1. hydrogen interstitial near the heterointerface of an amorphous HfO2 film on amorphous In2O3, 5.4 Å from interface 2 in a-HfO2, bonded to 1 O for q = +1 and to 2 Hf for q = -1: r2SCAN meta-GGA (remark: one site in one model; a metastable level in HSE06; the same calculation in HSE06 missed its lab check) (0/-1) charge transition level above the VBM of amorphous In2O3 0.76 eV